Calculated properties

Crystal, Symmetry, Functional, Result
Ca5O4Te, P2_1/m, r2SCAN, self-trapped hole (STH) binding energy 0.46 eV; self-trapped hole level depth 1.30 eV
ordered Cd0.5Zn1.5NH2F3, Pmn2_1, r2SCAN, self-trapped hole (STH) binding energy 1.06 eV; self-trapped hole level depth 2.50 eV
Si2OCl6, C2/c, r²SCAN+rVV10, self-trapped hole (STH) binding energy 0.56 eV; self-trapped hole level depth 1.71 eV
La2O2(O2), C2/m, r2SCAN, self-trapped hole (STH) binding energy 0.97 eV; self-trapped hole level depth 2.12 eV; energy level above the VBM of a hole self-trapped on O 2.12 eV
ordered Hf0.5Ti0.5O2, I4_1md, r2SCAN, self-trapped hole (STH) binding energy 0.20 eV; self-trapped hole level depth 1.10 eV
CsMgTeBr, P2_1/c, r2SCAN, self-trapped hole (STH) binding energy 0.61 eV; self-trapped hole level depth 1.58 eV
barium metatantalate, Fm-3m, r2SCAN, self-trapped hole (STH) binding energy 0.45 eV; self-trapped hole level depth 1.45 eV
Rb8HBr4F3, R-3m, r²SCAN+rVV10, self-trapped hole (STH) binding energy 0.71 eV; self-trapped hole level depth 1.55 eV